DFT results

Crystal, Symmetry, Theory, Calculated band gap E_g [eV]
P3W2, #12, HSE06 hybrid DFT, 0.00